{"formula": "SnGeO₄", "sg": "Cmmm", "case": "+2% (001) biaxial strain", "xc": "PBE", "remark": "doubtful", "lowest Γ-point phonon frequency excluding acoustic modes (imaginary reported as negative) [cm^-1]": 128.3}